Simulation summary

bare Ru(0001) surface, surface Ru atom (bonded to 9 Ru, and to O of the adsorbate; 0.1 Å above the adsorbate-free surface's top heavy atom; one of 3 alike) beside intact adsorbed Ti(OiPr)4, coverage 0.63 per nm²; r2SCAN on r2SCAN+rVV10 geometries; ground-state QTAIM charge of Ru: 0.06 e; QTAIM charge of Ru in the presence of the core hole, including the hole's charge: -0.21 e